Simulation summary

Calculations on a lead dopant on a gallium site (Pb_Ga) (site 2 of 2) in monoclinic AlGa2In3P6 [Cm, #8] (1 in 6) with r2SCAN meta-GGA (remark: doubtful) yield a total spin magnetic moment of the cell of 0.498 Bohr magnetons and a maximum spin magnetic moment on a single atom of 0.058 Bohr magnetons.
With rev-vdW-DF2, we obtain for a (010) slab of monoclinic Ga8ScBa [C2/m, #12] (4.6 Å film) a vacuum work function of 4.02 eV.
Calculations on a (11-20) slab of rhombohedral NiCoGeSi3 [R3m, #160] (5.8 Å film) with DFT (PBE) yield an average distance from each atom to its closest neighbor of 2.337 angstrom, a geometric slab thickness excluding atomic radii of 4.189 angstrom and a minimum nearest-neighbour distance of 2.313 angstrom.
With DFT (PBEsol), we obtain for triclinic SnGeSe3S [P1, #1] a formation energy per atom of -0.27 eV atom⁻¹.
Calculations on a cadmium dopant on an aluminum site (Cd_Al) in trigonal Al2SrSi2 [P-3m1, #164] (1 in 12) with DFT (PBEsol) yield a DOS within ~0.4 eV of EF of 0.187 states/eV per atom.
With MACE-MPA-0 (machine-learned potential), we obtain for a (110) slab of tetragonal Al2CoRu [P4/mmm, #123] (8.2 Å film) a γ_surf of 2.13 J m⁻².
Calculations on a lead dopant on an indium site (Pb_In) in hexagonal indium monotelluride [P63/mmc, #194] (1 in 16) with r²SCAN+rVV10 (remark: doubtful: the moment doesn't fit the electron count, so bands are partly filled on this k-mesh) yield a total spin magnetic moment of the cell of 0.556 Bohr magnetons and a maximum spin magnetic moment on a single atom of 0.069 Bohr magnetons.
Calculations on a (110) slab of CsCl-type cobalt aluminide (10.1 Å film) with DFT (PBEsol) (remark: doubtful: it includes the strain energy of another functional's geometry) yield a γ_surf of 2.56 J m⁻².